First-principles data

When cubic cesium magnesium fluoride CsMgF3 [#221] (+1.5% [111] uniaxial strain) is calculated with HSEsol, the calculated smallest direct gap is 8.855 eV. We ran PET-OMat-S+D3(BJ) (machine-learned potential) on orthorhombic barium calcium zirconium oxide BaCaZr2O6 [#44] (sheared by +4.5% between the [001] and [010] axes) and found that its energy relative to the unstrained cell is 7.180 meV/atom and its shear stress is 3.632 GPa.